Calculated properties

ZnO [P63mc], wurtzite structure, in shear on (10-10) along [-12-10], other stresses relaxed; r²SCAN; lowest phonon frequency at 21% shear strain (small-supercell wavevectors, translational modes excluded, negative if imaginary) 1.89 THz
TiSi2 [Fddd], C54 structure, axes b < a < c, in shear on (001) along [010], other stresses relaxed; r²SCAN (remark: past the first instability in r2SCAN); lowest phonon frequency at 24.5% shear strain (small-supercell wavevectors, translational modes excluded, negative if imaginary) 1.68 THz
iridium [Fm$\bar{3}$m, no. 225], under equibiaxial tensile strain in the (100) plane, relaxed along the normal; r²SCAN (remark: past the first instability in r2SCAN); lowest vibrational frequency of a small supercell biaxially strained by 8% (rigid translations removed, imaginary shown as negative) -2.21 THz; lowest vibrational frequency of a small supercell biaxially strained by 10% (rigid translations removed, imaginary shown as negative) -3.09 THz
W [Im-3m], in uniaxial strain normal to (110), lateral lattice held; r²SCAN (remark: past the first instability in r2SCAN); minimum phonon frequency over q-points commensurate with a small supercell at a tensile strain of 24% (excluding acoustic modes at Γ, imaginary given as negative) -1.57 THz
TaN [P-6m2], WC-type structure, in shear on (10-10) along [0001], other stresses relaxed; r²SCAN; lowest phonon frequency at 14% shear strain (small-supercell wavevectors, translational modes excluded, negative if imaginary) 3.17 THz
copper [Fm$\bar{3}$m, no. 225], relaxed shear on the (111) plane in the [11$\bar{2}$] direction at a fixed hydrostatic pressure of −2 GPa, stress and strain measured from equilibrium at that pressure; r²SCAN; lowest phonon frequency at 10.5% shear strain (small-supercell wavevectors, translational modes excluded, negative if imaginary) 2.23 THz
nickel monoaluminide [Pm$\bar{3}$m, no. 221], under hydrostatic tension; r²SCAN; lowest phonon frequency at 8% mean linear strain (small-supercell wavevectors, translational modes excluded, negative if imaginary) 1.26 THz
Rh [Fm-3m], in shear on (110) along [001], other stresses relaxed; r²SCAN (remark: run without spin, though a magnetic state lies lower at the highest stress; past the first instability in r2SCAN); lowest phonon frequency at 14% shear strain (small-supercell wavevectors, translational modes excluded, negative if imaginary) -0.62 THz; lowest phonon frequency at 24.5% shear strain (small-supercell wavevectors, translational modes excluded, negative if imaginary) -4.59 THz
GaAs [F-43m], in compression along [100], other stresses relaxed; r²SCAN; lowest normal-mode frequency of a small supercell at 18% compression strain (center-of-mass translations omitted, negative for an unstable mode) 1.83 THz
silicon [Fd$\bar{3}$m, no. 227], compression ∥ [110], all other σ$_{ij}$ = 0; r²SCAN; lowest normal-mode frequency of a small supercell at 14% compression strain (center-of-mass translations omitted, negative for an unstable mode) 3.41 THz
tantalum metal [Im$\bar{3}$m, no. 229], relaxed (112)[$\bar{1}$$\bar{1}$1] shear, constant hydrostatic P = 8 GPa, stress and strain measured from the pressurized state; r²SCAN (remark: past the first instability in r2SCAN); lowest phonon frequency at 17.5% shear strain (small-supercell wavevectors, translational modes excluded, negative if imaginary) -0.77 THz
indium(III) phosphide [F$\bar{4}$3m, no. 216], relaxed [111] tensile loading at a fixed hydrostatic pressure of 4 GPa, with the pressurized crystal as the stress and strain reference; r²SCAN (remark: past the first instability in r2SCAN); minimum phonon frequency over q-points commensurate with a small supercell at a tensile strain of 17.5% (excluding acoustic modes at Γ, imaginary given as negative) -1.08 THz
diplatinum silicide [I4/mmm, no. 139], under [110] uniaxial tensile stress; r²SCAN; minimum phonon frequency over q-points commensurate with a small supercell at a tensile strain of 2.1% (excluding acoustic modes at Γ, imaginary given as negative) 2.29 THz
aluminium oxide [R$\bar{3}$c, no. 167], corundum structure, (11$\bar{2}$0)[1$\bar{1}$00] shear, all other stress components relaxed; r²SCAN; lowest phonon frequency at 10.5% shear strain (small-supercell wavevectors, translational modes excluded, negative if imaginary) 6.01 THz; lowest phonon frequency at 14% shear strain (small-supercell wavevectors, translational modes excluded, negative if imaginary) 5.32 THz
purple gold [Fm$\bar{3}$m, no. 225], C1 fluorite lattice, fully relaxed shear along [100] on the (001) plane; r²SCAN (remark: the structure may change to another form before the highest stress); lowest phonon frequency at 17.5% shear strain (small-supercell wavevectors, translational modes excluded, negative if imaginary) 1.01 THz
TiN [Fm-3m], in compression along [110], other stresses relaxed; r²SCAN; lowest normal-mode frequency of a small supercell at 14% compression strain (center-of-mass translations omitted, negative for an unstable mode) 5.24 THz; lowest normal-mode frequency of a small supercell at 18% compression strain (center-of-mass translations omitted, negative for an unstable mode) 4.05 THz